Computed values

Q: What does DFT (LDA) give for YScB4 in Pmmm, orthorhombic?
A: The density of states N(E) averaged over approximately EF ± 0.4 eV is 0.332 states/eV per atom.

Q: What does rev-vdW-DF2 give for O substituting for C in rock-salt ZrC in Fm-3m (1 in 16)?
A: The density of states N(E) averaged over approximately EF ± 0.4 eV is 0.186 states/eV per atom.

Task: estimate the GFN1-xTB (tight binding) result for Mo3ReS8 in Imm2 (remark: doubtful: it relaxed to a cell whose proportions differ from the given one's by over 8%).
Answer: density of states N(E) averaged over approximately EF ± 0.4 eV 0.229 states/eV per atom

Q: What does SevenNet-0 (machine-learned potential) give for the (1 0 0) surface plane of Hf3Si2 in P4/mbm, tetragonal (film thickness 14.0 Å)?
A: The specific surface energy is 2.36 J m-2.